First-principles data

HSE06-D3(BJ)//r2SCAN+rVV10 run on clean Si(001)-2x1, reaction SbH3(g) → SbH2* + H* (dissociative adsorption) at neighbouring atoms of two dimers in one row (bare Si and bare Si), 2.36 nm² surface cell (remark: r2SCAN+rVV10 missed its lab check on barriers; a state with two lone dangling bonds may have a lower, spin-polarized form) finished: activation barrier (from the adsorbed state) = 0.09 eV, transition-state energy (relative to the separated reactants) = -0.69 eV, reverse barrier = 1.92 eV
HSE06-D3(BJ)//r2SCAN+rVV10 run on α-cristobalite SiO2(101) with 4.9 F per nm², etch step (*O)3SiF + FNO(g) → (*O)2SiF2 + *ONO (FNO breaking the Si-O back bond), 1.63 nm² cell (remark: r2SCAN+rVV10 missed its lab check on barriers; a lower path may exist) finished: activation barrier (from the adsorbed state) = 0.71 eV, transition-state energy (relative to the separated reactants) = 0.53 eV, reverse barrier = 0.09 eV, overall barrier (largest rise from any state to a later one) = 0.71 eV
ωB97M-V//r2SCAN+rVV10 run on hydroxylated anatase TiO₂(001) surface with a terminal OH density of 4.7 nm⁻², reaction O-H* + (O)2TiCl2* → (O)3TiCl* + HCl (later ligand exchange; following O-H* + TiCl4 → O-TiCl3* + HCl and then O-H* + O-TiCl3* → (O)2TiCl2* + HCl; the grafted Ti is bonded to two O of the surface), 1.28 nm² surface cell (remark: r2SCAN+rVV10 missed its lab check on barriers; may be largely strain) finished: activation barrier = 1.24 eV, reverse barrier (from an intermediate) = 0.51 eV
rev-vdW-DF2//r2SCAN+rVV10 run on a-Al₂O₃ (7.2 OH/nm²), reaction C6H5S* + H* → PhSH at a full inhibitor layer of benzenethiol (bound by PhSH + OH* → C6H5S* + H2O; 2.7 per nm²), 1.11 nm² supercell (remark: r2SCAN+rVV10 missed its lab check on layers' densities and losses; one patch of a glass that a learned potential made; the reference surface relaxed to a lower form; the slab has a lower form) finished: activation barrier = 0.26 eV, reaction energy (to the adsorbed products) = -0.17 eV
RPBE//r2SCAN+rVV10 run on Si₀.₅Ge₀.₅(100)-2×1 capped with one H per dimer atom, etch step H2O2(g) → H2O (near the surface, with no covalent bond to it) + O (on its neighbour Si and a further Si), with the surface's Si-Si parted (the first reaction of H2O2 near the Ge-Si back bond of (*Si)2(*SiH)GeH), at a site where one Si atom starts bonded to Si at 2.35, Ge at 2.38, Ge at 2.40, Ge at 2.41 Å, 1.22 nm² cell (remark: r2SCAN+rVV10 missed its lab check on barriers; another bond may react more easily; one random arrangement of the alloy) finished: activation barrier (from the adsorbed state) = 0.73 eV, transition-state energy (relative to the separated reactants) = 0.85 eV, reverse barrier = 4.91 eV, overall barrier (largest rise from any state to a later one) = 0.85 eV
ωB97M-V//r2SCAN+rVV10 with a CCSD(T) cluster correction run on β-Si3N4(0001) with 6.0 NH2 and 6.0 NH per nm², reaction N-Ti(NMe2)3* + NH3 → N-Ti(NH2)(NMe2)2* + HNMe2 (co-reactant's ligand exchange; following N-H* + Ti(NMe2)4 → N-Ti(NMe2)3* + HNMe2; the grafted Ti is bonded to one NH of the surface), 1.50 nm² cell (remark: r2SCAN+rVV10 missed its lab check on barriers) finished: activation barrier (from the adsorbed state) = 0.98 eV, transition-state energy (relative to the separated reactants) = 0.59 eV, reverse barrier (from the adsorbed products) = 0.33 eV
HSE06-D3(BJ)//r2SCAN+rVV10 run on clean (101̄0) facet of GaN, etch step *NH + HF(g) → F (on 1 Ga) + *NH-H (HF splitting its H-F bond; once the site has reacted with 1 HF), 0.99 nm² surface cell (remark: not checked against measurements; a higher saddle may lie on the way) finished: activation barrier (from the adsorbed state) = 0.97 eV, transition-state energy (relative to the separated reactants) = -0.14 eV, reverse barrier = 1.19 eV
r2SCAN+rVV10 run on Al(111) with a terrace H coverage of 0.9 nm⁻², etch step *AlH + *H → AlH2(g) (the Al is an adatom, and takes H from the terrace), 1.10 nm² surface cell (remark: not checked against measurements; the saddle may be that of another motion) finished: activation barrier (from the start of the path) = 0.15 eV, reverse barrier (from the adsorbed products) = 0.61 eV
RPBE//r2SCAN+rVV10 run on Ge(111):Cl, reaction GeH2(g) + Cl* → GeH2Cl* (insertion in a surface bond) at a surface Ge atom, 1.25 nm² surface cell (remark: not checked against measurements; other bonds change too; the saddle may be that of another motion) finished: activation barrier (from the adsorbed state) = 0.49 eV, transition-state energy (relative to the separated reactants) = 0.30 eV, reverse barrier = 1.87 eV
rev-vdW-DF2//r2SCAN+rVV10 run on clean monoclinic HfO₂(1̄11) surface, ligand transfer O* + NbCl5 → O-NbCl4* + Cl*, which hands Cl to a top Hf atom (originally bonded to 6 O), 1.31 nm² surface cell (remark: not checked against measurements; a higher saddle may lie on the way) finished: activation barrier (from the adsorbed state) = 0.39 eV, transition-state energy (relative to the separated reactants) = -2.50 eV, reverse barrier = 0.53 eV